Simulation summary

DFT-r2SCAN gives tetragonal NaSr5GeSe5 (P-42m, no. 111) a volume of 30.2 Å³ per atom. DFT-r2SCAN predicts that monoclinic La17CmO24Cl6 (P2/m, no. 10) has a volume of 19.4 Å³ per atom. DFT-r2SCAN gives cubic Nb3Ag (Pm-3n, no. 223) a volume of 17.8 Å³ per atom. r2SCAN+rVV10 predicts that rhombohedral CsLuO2 (R-3m, no. 166) has a volume of 17.4 Å³ per atom. r2SCAN+rVV10 predicts that MgSnAs2 (Pna21) has a volume of 27.4 Å³ per atom. r2SCAN+U+rVV10 gives CsMoReO7 (Cc) a volume of 15.6 Å³ per atom. DFT-r2SCAN gives orthorhombic LaGe3 (Cmcm, no. 63) a volume of 23.2 Å³ per atom. r2SCAN+rVV10 gives orthorhombic Cs2HgInBi2 (Ibam, no. 72) a volume of 40.3 Å³ per atom.